compound; symmetry; case; method; remark; surface energy (at mid-range chemical potentials) [J/m2]
hexagonal Pd2Si; P-62m; (10-11) surface plane, outer planes as cut: Si/PdSi/Si/Pd at depths of 0.0/0.5/1.0/1.2 Å; RPBE//rev-vdW-DF2; not checked against measurements; 1.25
orthorhombic TiSi; Pnma; (210) surface plane, outer planes as cut: Si2/Si2/Ti2/Ti2 at depths of 0.0/1.6/1.8/2.3 Å, axes: 6.5 × 3.6 × 5.0 Å; optB88-vdW//rev-vdW-DF2; not checked against measurements; 2.06